Calculated properties

With DFT (PBEsol), we obtain for LiBiS2 in R-3m, rhombohedral (+1.5% biaxial strain in the (0001) plane, other dimensions held) (remark: without LO-TO splitting) a highest phonon wavenumber at q = 0 (without LO–TO splitting) of 258 1/cm. With PBEsol+DMFT, we obtain for TiS2 in Pca21 a largest long-lived d-shell local moment in the paramagnetic state of 0.000 μB and a largest instantaneous d-shell magnetic moment of 1.465 μB. Calculations on HfTeH2 in R-3m with optB88-vdW (remark: doubtful: the gap is so narrow that the bands may be inverted) yield an electron effective mass of 0.44 mₑ. Calculations on TiPtSe4 in P-3m1, trigonal with optB88-vdW yield a formation energy of -0.77 eV atom⁻¹. Calculations on In3PAsN in Imm2, orthorhombic with r2SCAN+D3(BJ)-ATM+SOC yield a computed band gap of 0.00 eV. Calculations on HfC2 in P6/mmm (on the lattice of HfB2) with r2SCAN+SOC yield an electronic density of states near the Fermi level (within about 0.2 eV) of 0.290 states/eV per atom and a Fermi-surface average of vF of 8.543 10⁵ m/s. Calculations on Cs2HgGeCl6 in Fm-3m, cubic with PET-MAD-S 1.6 (machine-learned potential) (remark: without LO-TO splitting) yield a highest phonon wavenumber at q = 0 (without LO–TO splitting) of 236 1/cm. Calculations on AlNbO4 in P2/c (+2% biaxial strain in the (100) plane) with DFT (r2SCAN) yield a static dielectric constant of 25.0. Measurements on unstrained AlNbO4 (C2/m) find a static permittivity of 12 (ceramic, microwave frequency). With BLYP, we obtain for Pt2Al in I4/mmm, tetragonal an electronic density of states near the Fermi level (within about 0.2 eV) of 0.374 states/eV per atom and a Fermi-surface average of vF of 8.054 10⁵ m/s. With HISS, we obtain for Zr4Al in I4/m, tetragonal a computed band gap of 0.00 eV. With DFT (r2SCAN), we obtain for Hf2SnN MAX phase in P63/mmc a frequency of the lowest Γ-point optical mode (negative values denote imaginary frequencies) of 53.62 1/cm. With DFT (PBEsol), we obtain for ZnTiIrGa in F-43m, cubic an orientationally averaged effective hole mass (harmonic average) of 0.494 mₑ. With DFT (r2SCAN), we obtain for BaCaZnBi2 in Cmc21 (+1.5% biaxial strain in the (001) plane, other dimensions held) a computed band gap of 0.29 eV. Calculations on corundum V2O3 with vdW-DF-cx yield an electronic density of states near the Fermi level (within about 0.2 eV) of 0.309 states/eV per atom, a spin polarisation near the Fermi level of 21.83 % and a largest atomic spin magnetic moment of 0.984 μB. In experiments on V2O3 (R-3c), the ordered moment is 1.2 μB (for V). With PET-OMAD-S (machine-learned potential), we obtain for Ba2Mn2FeCoP4 in C222, orthorhombic (at 3 GPa) a volume per atom of 16.9 Å³ per atom. Calculations on TiGeO4 in Cmmm, orthorhombic with PET-MAD-S 1.6 (machine-learned potential) yield a Tr(κL)/3 at 300 K of 20.02 W/(m K) and an average κL at 300 K (isotopically pure) of 20.34 W/(m K).